Calculated properties

amorphous Ga-Zn mixed oxide with a molar Ga-to-Zn ratio of 2:1, O vacancy with one H 3.0 Å away (charge 0; as H on metal; the missing O was bonded to 2 Ga and 2 Zn; the metals nearest to the vacant site are Ga at 1.9 Å, Zn at 2.1 Å, Ga at 2.1 Å, Zn at 3.2 Å and Ga at 3.2 Å); HSE06 on r²SCAN geometries (remark: not checked against measurements; a learned potential made the glass; this form is never the stable one in HSE06); rms EPR linewidth ΔB_rms (whole pattern, In, Ga and H hyperfine structure): 95.4 mT; second-moment width √M2 of the full In, Ga and H ESR hyperfine envelope omitting the nucleus with the largest share of M2: 3.2 mT; PR_spin (fraction of cell, ≈170 atoms): 0.029
4H-SiC(11-20) (rest of the surface covered with H), reaction CH3Cl(g) → CH3* + Cl* (dissociative adsorption; CH3 goes to the C atom and Cl to the Si atom) at two bonded surface atoms (bare Si and bare C), simulation box cross-sectional area: 1.07 nm2; r²SCAN+rVV10; length of the new C-C bond in the product: 1.57 Å; final length of the Cl-Si bond formed in the reaction: 2.11 Å
rutile tin(IV) oxide in #136, substitutional chromium on the tin site, net magnetization 1 μB (q = +1), 2 μB (q = 0); r2SCAN (remark: the spin is unsure; this method missed its lab check); charge-state transition level (+/0) referenced to the VBM: 0.22 eV; charge-state transition level (+/0) under the CBM: 1.56 eV
AlN (aluminium nitride), complex formed by substitutional germanium on the aluminum site and substitutional scandium on the aluminum site, lowest formation energy configuration for each q; DD-r²SCAN (remark: not checked against measurements); ΔV_rel (q = -1, EF = EV): 14.6 Å3; relaxation volume (charge state -1, electron reservoir at the CBM): 7.6 Å3; rate of change of the formation energy with equibiaxial tensile strain in (001), charge -1, Fermi level at the top of the valence band: -350 meV/%; strain derivative of the defect formation energy for uniaxial stress along [100] (tensile strain positive), charge state -1, EF at the VBM, minimum over defect orientations: -139 meV/%; formation energy change per unit tensile strain under [100] uniaxial stress, highest value over orientations, q = -1, EF at the valence band maximum: -118 meV/%
bare m-ZrO₂(-111) surface, surface Zr atom (bonded to 6 O, and to Cl of the adsorbate; 0.9 Å below the adsorbate-free surface's top heavy atom; one of 2 alike) beside intact adsorbed SiCl4, adsorbate coverage of 0.75 per nm²; PBEsol ΔSCF on r²SCAN+rVV10 geometries (remark: its lab check passed, but had no case like this; at best metastable, as a reacted form is lower; less sure for a transition metal in a compound); ΔBE(Zr 3d5/2) vs. the substrate peak: 0.07 eV
hydroxyl-terminated monoclinic HfO₂(-111) with 2.3 terminal and 2.3 bridged OH per nm², band of the antisymmetric deformation of CH3 bonded to In (4 modes per cell) at the reacting site after the step O-H* + InMe3 → O-InMe2* + CH4, computational cell 1.3 nm² in area; PBEsol (remark: such values missed their lab check in r2SCAN+rVV10; another conformer than in r2SCAN+rVV10; noisy force constants; the product may have lower forms); intensity-weighted average harmonic wavenumber: 1391 cm⁻¹
gaseous InMe2Et, name: ethyldimethylindium; G0W0@ωB97X-D3(BJ)//ωB97X-D3(BJ); electron binding energy of occupied level 1, numbered downward from the highest with degenerate levels taken together: 8.8 eV
bare Al(100), one impact of a neutral 50 eV Ar atom, incident along the normal, aimed at a point 0.1 Å from the highest Al atom, on a line that passes 0.10 Å from Al at the top and 1.90 Å from Al 2.1 Å below the top, slab at 0 K, depths below the host's highest atom, negative above it; r²SCAN molecular dynamics (remark: one trajectory, not a mean); potential energy change at 31.5 fs: 10.56 eV; potential energy change at 61 fs: 25.17 eV; potential energy change at 146.3 fs: 13.37 eV; potential energy change at 196.9 fs: 7.74 eV; potential energy change at 215.8 fs: 7.23 eV; potential energy change at 253.5 fs: 5.61 eV
Ru(EtCp)2 adsorbed on Ru(10-15) precovered with 5.9 O per nm², slab area 1.69 × 10⁻¹⁴ cm² per cell; rev-vdW-DF2 (remark: the layer rearranges into a higher form than its reference, and a lower one may exist; an adsorbate's ring lies on the surface, and has nearly left its metal; an adsorbed state may be short-lived; the search may have missed a lower arrangement of the layer); net Bader charge of the adsorbate: 0.22 e; work-function difference between the surface with and without the adsorbate: -1.41 eV; highest adsorbate normal-mode frequency (harmonic approximation): 3156 cm⁻¹
aqueous ligand substitution [Ta(C₂O₄)(OH)₄]⁻ + C₂H₂O₄ → [Ta(C₂O₄)₂(OH)₂(H₂O)]⁻ + H₂O, ligand, in any protonation state: oxalate; r²SCAN-D4/SMD//B3LYP-D4 with no outer waters (remark: not checked against measurements, and ωB97M-V/SMD's mean absolute error on binding constants is 9.3 log units); log K at 25 °C: 6.0
the aqueous cleavage of the In-O bond of In(OH)F(H2O)-OIn(OH)2(H2O) (a cluster model of In2O3) by H3PO4, 3 further explicit waters, etchant at 1 mol/L, a path on which the metal first binds the new group; r²SCAN-D4/SMD//B3LYP-D4 (remark: this method missed its lab check; the change with temperature is unreliable; the metal has fewer neighbors than in many solids, so may react far more easily than its film; the metal may hold too few waters; ωB97M-V's barriers on metals are below measured ones; forms with a further bridge, which can be much lower, were left out); log10(k_Eyring/s⁻¹) per bond at 80 °C with 1 mol/L etchant: 6.0; log10(k_Eyring/s⁻¹) per bond at 160 °C with 1 mol/L etchant: 7.1
bulk InSb (F-43m) in which 3.12% of the indium sites are occupied by tin (impurity density 4.5×10²⁰ cm⁻³), regular array of uncharged dopant atoms, r2SCAN+rVV10-optimized cell of the undoped host, spin-orbit effects omitted; r2SCAN (remark: not checked against measurements); doped-to-undoped band velocity ratio at the Fermi surface, corrected for supercell band folding: 1.01; unfolded spectral weight at the Fermi wave vector kF: 95 %; Sn contribution to the band at the Fermi level: 7.7 %; host band weight on the substitution site before doping (at the Fermi surface): 1.7 %